First-principles data

At the HSE06-D3//r²SCAN+rVV10 level, PhSH adsorbed on α-cristobalite SiO2(101) with 2.4 OSiMe3 and 2.4 OH per nm² (coverage 0.61 per nm², intact) (remark: not checked against measurements; distant slab atoms move, so it may depend on the cell's size; one of several forms of this termination) shows an adsorption energy (negative if bound) of -0.75 eV.